Computed values

- ordered W0.5Mo0.5O3 (Amm2, #38), ε_[010] = +3%, uniaxial: DFT-LDA (remark: doubtful: the result may have an error that comes from the set-up or the analysis) electron effective mass m* 0.39 m_e
- gallium tantalum carbide GaTaC2 (P6_3mc, #186): GGA-PBE electron effective mass m* 0.42 m_e
- orthorhombic perovskite ZrSrO3 (Pnma, #62), [010] axis strained by +1.5%, remaining dimensions unchanged: GGA-PBEsol electron effective mass m* 0.64 m_e
- tin strontium zirconium oxide SnSrZr2O6 (Amm2, #38): GGA-PBE (remark: doubtful) electron effective mass m* 0.80 m_e
- HfSiC2 (R3m): rSCAN (remark: doubtful) electron effective mass m* 0.64 m_e
- Na4H3F (Pm-3m), -0.5% uniaxial strain along [110]: rev-vdW-DF2 electron effective mass m* 0.42 m_e
- BaSnP2O8 (C2/m), -4.5% uniaxial strain along [010], other dimensions held: GGA-PBE electron effective mass m* 0.69 m_e
- cadmium gallium tin oxide Cd3Ga2SnO8 (Cm, #8): GGA-PBE electron effective mass m* 0.13 m_e
- MgZn2O3 (Imm2): PBE+D3 electron effective mass m* 0.23 m_e
- HfGeSi2O8 (Pmmm, #47): GGA-PBE electron effective mass m* 0.41 m_e
- lead tin titanium oxide Pb2SnTiO6 (P4/mmm, #123): GGA-PBE (remark: doubtful) electron effective mass m* 0.76 m_e
- cesium lead bromide CsPbBr3 (Amm2, #38), ε_[010] = +2.4%, uniaxial: GGA-PBE (remark: doubtful: the result may have an error that comes from the set-up or the analysis) electron effective mass m* 0.27 m_e